Calculated properties

compound	symmetry	theory	result
AgZnGaS3	I-42d	HSE06, of the electrons alone, at long wavelengths	birefringence δ 0.031; index of refraction 2.360
Na6Hf2O7	C2/c	DFT-r2SCAN	incompressibility 86 GPa